Simulation summary

We ran MS0 on BaPdGe3 in #107 (uniaxial strain ∥ [110]: -1%) and found that its mean atomic volume is 21.4 Å³/atom.
We ran GAM on Cs2KRbSe2 in #115 and found that its mean atomic volume is 49.0 Å³/atom.
When Au2ZnGeTe2Se2 in #1 is calculated with PET-MAD-S 1.6 (machine-learned potential), the mean atomic volume is 27.5 Å³/atom.
When ordered Hf0.5Ti0.5V2 in #216 is calculated with DFT-PBEsol, the mean atomic volume is 15.0 Å³/atom.
When Na2TlInF6 in #146 is calculated with SevenNet-0 (machine-learned potential), the mean atomic volume is 17.0 Å³/atom.
We ran vdW-DF-C09 on TaCu2 in #139 and found that its mean atomic volume is 13.5 Å³/atom.
We ran DFT-PBEsol on ordered Si0.5Sn0.5 in #187 and found that its mean atomic volume is 26.8 Å³/atom.
We ran DFT-PBEsol on Mg2YFe2 in #139 and found that its mean atomic volume is 18.6 Å³/atom.
We ran HSE06+D3(BJ) on HgSb2S4 in #12 and found that its mean atomic volume is 23.6 Å³/atom.
We ran DFT-PBEsol on B2PAs in I-42d (-3% uniaxial strain along [110]) and found that its mean atomic volume is 12.2 Å³/atom.
We ran MACE-MPA-0 (machine-learned potential) on SiPtO4 in #65 and found that its mean atomic volume is 9.7 Å³/atom.
When AgCu2SbTe4 in #121 (pressure: 4 GPa) is calculated with DFT-r2SCAN, the mean atomic volume is 27.6 Å³/atom.
When ordered Hf1.75Zr0.25Al in #8 is calculated with PET-OMat-S (machine-learned potential), the mean atomic volume is 20.5 Å³/atom.
We ran DFT-r2SCAN on PdAg2Br6 in #162 and found that its mean atomic volume is 25.8 Å³/atom.
We ran r²SCAN+rVV10 on Co3Al in #225 and found that its mean atomic volume is 11.2 Å³/atom.
When ScIrGa5 in #123 is calculated with MS1, the mean atomic volume is 17.0 Å³/atom.